compound & space group & system & method & computed band gap [eV] & experiment \\
\hline
bromellite (BeO) & - & ε = +1.6% along [0001], all other strain components zero & PBE & 7.5 & unstrained BeO (P63mc): band gap = 10.6 eV \\
BiInH6 & P4/mmm & P4/mmm order with 33% unlike pairs & PBEsol & 0.0 & - \\